Formula & Space group & Theory & Result \\
\hline
RbTiF4 & Cmcm & r2SCAN+U & first-neighbor distance r(Ti–F) 1.90 angstrom; first-neighbor distance r(Rb–F) 2.79 angstrom \\
Ra2PoO5 & C2/c, monoclinic & r2SCAN & first-neighbor distance r(Po–O) 2.01 angstrom; first-neighbor distance r(Ra–O) 2.70 angstrom \\
NaTaBr6 & R-3 & r2SCAN+rVV10 & first-neighbor distance r(Ta–Br) 2.52 angstrom; first-neighbor distance r(Na–Br) 2.94 angstrom \\
SrZrO3 & C2/m & r2SCAN & first-neighbor distance r(Zr–O) 2.01 angstrom; first-neighbor distance r(Sr–O) 2.41 angstrom \\
ScMoB3 & Cmcm & r2SCAN & B–B nearest-neighbor distance 1.80 angstrom; first-neighbor distance r(Mo–B) 2.37 angstrom; first-neighbor distance r(Sc–B) 2.45 angstrom \\
GaRh4Sb & Cmcm, orthorhombic & r2SCAN & first-neighbor distance r(Rh–Ga) 2.61 angstrom; first-neighbor distance r(Rh–Sb) 2.61 angstrom; Rh–Rh nearest-neighbor distance 2.64 angstrom \\
NpLaF6 & Amm2, orthorhombic & r2SCAN+U & first-neighbor distance r(La–F) 2.39 angstrom; first-neighbor distance r(Np–F) 2.39 angstrom \\
PuNaF4 & P4/mmm, tetragonal & r2SCAN+U & first-neighbor distance r(Pu–F) 2.39 angstrom; first-neighbor distance r(Na–F) 2.44 angstrom \\
YPt6Cu6 & Immm & r2SCAN & Cu–Cu nearest-neighbor distance 2.48 angstrom; first-neighbor distance r(Pt–Cu) 2.56 angstrom; first-neighbor distance r(Y–Pt) 2.94 angstrom \\
TiFeRh2 & P4/mmm & r2SCAN & first-neighbor distance r(Fe–Rh) 2.63 angstrom; first-neighbor distance r(Ti–Rh) 2.63 angstrom \\
CuErSb2 & P4/nmm, tetragonal & r2SCAN & first-neighbor distance r(Cu–Sb) 2.65 angstrom; Sb–Sb nearest-neighbor distance 3.00 angstrom; first-neighbor distance r(Er–Sb) 3.13 angstrom \\
SnPt4Ca & F-43m, cubic & r2SCAN & Pt–Pt nearest-neighbor distance 2.69 angstrom; first-neighbor distance r(Pt–Sn) 3.15 angstrom; first-neighbor distance r(Ca–Pt) 3.16 angstrom \\